added chlorine atom in amorphous Ta₅₀C₂₅N₂₅, in one cell, at the highest saddle of the easiest endless path, with nearby atoms Ta 2.34, Ta 2.35, Ta 2.35, N 2.57, Ta 2.57 Å away, without zero-point energy; r2SCAN (remark: not checked against measurements; the glass itself settled at a site, which makes this unsure; a most stable site has a host atom moved to another place, and a lower one may have been missed; for H in metallic glasses such barriers are mostly above the measured ones; a learned potential made the glass); diffusivity activation energy (E_a): 3.79 eV
tetragonal niobium trialuminide (space group No. 139), (101) cleavage, D022 structure, cut plane spacing 0.87 Å, both fracture faces Al-terminated; r2SCAN (remark: r2SCAN probably overstates the clean faces' magnetism); maximum local magnetic moment at a rigid opening of 2.6 Å: 0.62 Bohr magnetons; maximum local magnetic moment at a rigid opening of 3.6 Å: 0.70 Bohr magnetons; maximum atomic moment m_max in the large-separation limit of rigid cleavage: 0.69 Bohr magnetons
bixbyite In2O3 (space group Ia-3), Al on In's site next to Mo on In's site, charge +2, spin 1/2, on the In site with 6 O at a mean 2.18 Å and the In site with 6 O at a mean 2.19 Å, about C1 symmetry, nucleus: In with 6 O at 2.12 to 2.38 Å, 3.35 Å from the atom with the most spin; DD-PBE0 on HSE06 geometries (remark: rough, as it's sensitive to the k-mesh; the isotropic part lacks core polarization); A_iso(¹¹⁵In): 36.6 MHz; b(¹¹⁵In) (A∥ = a + 2b): 0.51 MHz
gaseous RhCp(C2Me2)(CO), name: (2-butyne)(carbonyl)(cyclopentadienyl)rhodium; G0W0@ωB97X-D3(BJ)//ωB97X-D3(BJ) (remark: not checked against measurements); BE of occupied level 25 (levels counted from the highest, degeneracies grouped): 26.9 eV; BE of occupied level 26 (levels counted from the highest, degeneracies grouped): 33.7 eV
AsGaIn≡As• near Al₂O₃ on As-terminated In₀.₅Ga₀.₅As(001), 1.4 Å into the In0.5Ga0.5As from interface 2, the lower As-terminated (001) face of In0.5Ga0.5As against Al2O3, total charge 0, reaction: among the atoms of As-H + HF, a step that breaks As-H, As-H and Al-F and forms As-F and H-H; r²SCAN+rVV10 (remark: one path at one site in one model; not checked against measurements); initial-state energy relative to the isolated neutral passivated site and gas-phase HF: -1.84 eV
hexagonal lanthanum oxide, O self-interstitial (Oᵢ), spin-polarized, total moment 0 μB at charge state 0 and 1 μB at charge state -1, not the lowest-energy structure but a metastable one at charge state 0; r2SCAN (remark: one charge is never the lowest (negative U); one vibration describes it poorly; the host also self-traps holes; from an extrapolated curve; such barriers missed their lab check, and real ones can be far lower); Marcus hole-capture barrier, q = -1: 0.24 eV
corundum (alumina), Y incorporated on the Al sublattice adjacent to C incorporated on the Al sublattice (Y_Al–C_Al), charge +2, spin 1/2, about C1 symmetry, nucleus: Al with 5 O at 1.80 to 1.95 Å, 1.85 Å from the atom with the most spin; HSE06 (remark: the isotropic part lacks core polarization); smallest-magnitude principal value of the ²⁷Al hyperfine tensor: -15.1 MHz; intermediate-magnitude principal value of the ²⁷Al hyperfine tensor: -17.6 MHz; principal ²⁷Al hyperfine coupling of largest magnitude: -18.0 MHz
gallium nitride, Al incorporated on the Ga sublattice adjacent to Al incorporated on the Ga sublattice (Al_Ga–Al_Ga), charge 0, atom: N with 2 Al at 1.90 to 1.91 Å and 2 Ga at 1.96 Å, 1.9 Å from the defect; r2SCAN; net Bader charge on N in the ground state: -2.00 e; change in N Bader charge relative to the perfect crystal: -0.39 e
Pca2_1 HfO₂ (011) slab in vacuum (8 cation layers), polar c axis, +1.5% in-plane biaxial strain, 1 OH⁻ on the P+ face and 1 H⁺ on the P− face per 38 Å²; HSE06 on r²SCAN+rVV10 geometries (remark: not checked against measurements; the bare film is only metastable); reaction energy relative to the bare film per pair of charges added to the surfaces, with uptake of H₂O (negative if favorable): -2.435 eV
aqueous cleavage of the Si-N bond of SiCl(OH)2-NHSiH3 (a cluster model of nitride with leftover Cl) by F⁻, 3 added explicit waters, c(etchant) = 1 mol/L, along the associative path; B3LYP-D4/C-PCM (remark: this method missed its lab check; ωB97M-V's Si-N barriers are far below those from measured etch rates); Gibbs free energy increase at 25 °C between the two points that define the ωB97M-V barrier: 68.8 kJ/mol
t-Hf₀.₂₅Zr₀.₇₅O₂:Ca (P42/nmc) with 6.25% Ca on the cation sublattice and 3.12% charge-compensating V_O on the O sublattice, unstressed, disorder represented by a single Zr₂₃Hf₇Ca₂O₆₂ quasirandom cell; LDA (remark: the same calculation in r2SCAN+rVV10 missed its lab check; the tetragonal cell is distorted, and is tetragonal only on average); energy referenced to the polar Pca21 structure: -36.1 meV per formula unit
tetragonal SrTiO3 (space group I4/mcm), Au on Ti's site, charge 0, spin 1/2, about C1 symmetry, nucleus: Ti with 6 O at 1.83 to 2.02 Å, 3.95 Å from the atom with the most spin; r²SCAN on HSE06 geometries (remark: this charge is never the stable one; some of the distortion may be the host's own); spin-up minus spin-down electron count in the atom's Voronoi cell: 0.034 electrons